Simulation summary

| Formula | Symmetry | Case | Theory | Softest optical mode frequency at q = 0 (negative if unstable) [cm⁻¹] |
|---|---|---|---|---|
| SiO2 | P6222 | +0.5% uniaxial strain along [0001] | Vashishta (force field) | -100.1 |
| cubic cesium potassium chloride CsK3Cl4 | Pm-3m | -0.8% biaxial strain parallel to (001) | CHGNet 0.3.0 (machine-learned potential) | 26.23 |